DFT results

Compound	System	Method	Remark	Result
the gas-phase dissociative ionization e⁻ + Ru(vtms)(CO)4 → Ru(vtms)(CO)3⁺ + CO + 2 e⁻	vtms: vinyltrimethylsilane	r2SCAN-D4//ωB97X-D3(BJ)	not checked against measurements	thermodynamic threshold (T = 0 K) 8.59 eV
zincblende GaAs	Mg_Ga–O_As complex, ground-state configuration in each charge state	DFT (r2SCAN)	-	lowest principal value of the elastic dipole tensor for q = -2, E_F = E_VBM (positive = expansive) -11.5 eV; middle of the three eigenvalues of the elastic dipole P, charge state q = -2, Fermi level pinned at the VBM, P > 0 for expansion -10.3 eV; highest elastic dipole principal value for the defect with charge -2, Fermi level at the top of the valence band (expansion positive) 2.5 eV
CH3OH(ads) → CH2OH(ads) + H(ads) on Ru(10-15) at a CO precoverage of 8.9 nm⁻²	in-plane cell area 1.35 nm²	harmonic transition-state theory on RPBE//rev-vdW-DF2	the barrier may be too high, as the path starts above the reactants' lowest state; the layer rearranges into a higher form than its reference, and a lower one may exist; the search may have missed a lower arrangement of the layer	log10 of the backward rate constant in site⁻¹ s⁻¹ at 300 °C and unit coverages 10.4
O vacancy with extra NH, near the a-HfO2/a-InGa3Zn2O8 interface	0.2 Å into the a-HfO2 from interface 1	hybrid DFT (HSE06)	one site in one model; the passivant doesn't stay bonded at the defect	total spin magnetic moment (q = +6) 0.00 μ_B